Simulation summary

low-cristobalite SiO2(101) carrying 4.9 surface-bound Cl per nm², reaction Cl* + Hf(MeCp)2Me(OMe) → Me* + Hf(MeCp)2Cl(OMe) (Hf(MeCp)2Me(OMe) = methoxo(methyl)bis(methylcyclopentadienyl)hafnium), 1.63 nm² cell by HSE06-D3(BJ)//r²SCAN+rVV10 (remark: not checked against measurements) -> reaction energy (from the separated reactants to the adsorbed products) -1.94 eV, reaction energy (from the separated reactants to the separated products) -1.28 eV, desorption energy of the gaseous product 0.65 eV
(0001) face of ruthenium with atomic oxygen adsorbed in one of every four hcp hollows (2×2 periodicity), reaction Hf(OtBu)4 → C16H35HfO4* + H* (by C-H scission, on the surface's metal atoms; Hf(OtBu)4 = tetrakis(tert-butoxo)hafnium), 1.76 nm² cell, gas at 10 Pa by transition-state theory on optB88-vdW//r²SCAN+rVV10 (remark: r2SCAN+rVV10 missed its lab check on sticking probabilities; includes a rearrangement of the surface; with estimated vibrations) -> Arrhenius activation energy of the reaction from the adsorbed state (250 °C) 0.48 eV, log10 of the rate constant of the reaction from the adsorbed state in s⁻¹ (250 °C) 8.1
bare TiN(100) surface, reaction [C6H5S]* + Mo(CO)6 → [C6H5S]Mo(CO)5* + CO at a full inhibitor layer of benzenethiol (bound by PhSH → C6H5S* + ½ H2; 2.8 per nm²), 1.78 nm² cell by optB88-vdW//r²SCAN+rVV10 (remark: not checked against measurements; an unconfirmed saddle; its electronic state is in doubt) -> activation barrier (from the adsorbed state) 1.13 eV
adsorbate-free amorphous HfO2, reaction Ru(EtCp)2 → Ru(EtCp)* + EtCp* (Ru(EtCp)2 = bis(ethylcyclopentadienyl)ruthenium), 1.19 nm² cell, gas at 10 Pa by transition-state theory on ωB97M-V//r²SCAN+rVV10 (remark: r2SCAN+rVV10 missed its lab check on sticking probabilities; a lower path may exist; crowded by its periodic images; one patch of a glass that a learned potential made) -> Arrhenius activation energy of the reaction from the adsorbed state (250 °C) 2.62 eV, log10 of the rate constant of the reaction from the adsorbed state in s⁻¹ (250 °C) -12.0, log10 of the forward rate per site in s⁻¹, ignoring the reverse reaction (250 °C) -12.1
clean Mo(110) surface, reaction MoO2Cl2 → MoO2Cl* + Cl* at a full inhibitor layer of (dimethylamino)dimethyl(3,3,3-trifluoropropyl)silane (bound by SiMe2(C2H4CF3)(NMe2) → SiC7H15NF3* + ½ H2; 2.0 per nm²), less one molecule per cell,, 1.54 nm² cell by r²SCAN+rVV10 (remark: not checked against measurements) -> reaction energy (from the separated reactants to the adsorbed products) -5.45 eV
clean W(110) surface, HfCl4 adsorbed on a full inhibitor layer of 1,2-ethanedithiol (bound by ethanedithiol → C2H5S2* + ½ H2; 3.4 per nm²), less one molecule per cell,, 1.48 nm² cell by transition-state theory on rev-vdW-DF2//r²SCAN+rVV10 (remark: not checked against measurements; with estimated vibrations) -> Arrhenius activation energy of molecular desorption (250 °C) 2.27 eV, log10 of the rate constant of molecular desorption in s⁻¹ (150 °C) -8.8, log10 of the rate constant of molecular desorption in s⁻¹ (250 °C) -3.6, log10 of the rate constant of molecular desorption in s⁻¹ (350 °C) -0.1
clean Co(0001) surface, bis(ethylcyclopentadienyl)ruthenium adsorbed on a full inhibitor layer of butanal (bound by butanal → C4H7O* + ½ H2; 6.1 per nm²), less one molecule per cell,, 1.47 nm² cell, gas at 10 Pa by transition-state theory on r²SCAN+rVV10 (remark: not checked against measurements; the reference layer relaxed to a lower form; with estimated vibrations) -> log10 of the equilibrium fractional coverage by the intact molecule, ignoring reactions (250 °C) -9.7
bare cubic-phase TaN(100) with a distortion, reaction [C4H9O3P]H* + MoCl5 → [C4H9O3P]MoCl4* + HCl at a full inhibitor layer of butylphosphonic acid (bound by BuPO3H2 → PC4H10O3* + ½ H2; 5.2 per nm²), 1.54 nm² cell, gas at 10 Pa by transition-state theory on optB88-vdW//r²SCAN+rVV10 (remark: not checked against measurements; each molecule is taken to wait as the bound ion; its electronic state is in doubt; the adsorbed precursor is ionized, so this holds only at about one per cell; the ideal slab's distortion is peculiar to this cell; with estimated vibrations) -> Arrhenius activation energy of the reaction from the adsorbed state (400 °C) 2.93 eV, log10 of the rate constant of the reaction from the adsorbed state in s⁻¹ (400 °C) -11.5